Simulation summary

crystal optics for second-harmonic generation (r2SCAN+rVV10's bands, shifted to HSE06's gap) gives N2S3O (Cc) (wavelength: 1550) a walk-off angle ρ for the best phase-matched direction at 1550 nm of 6.0 degrees, a birefringence (λ = 1550 nm) of 0.192 and a shortest phase-matching SHG output wavelength of 432 nm.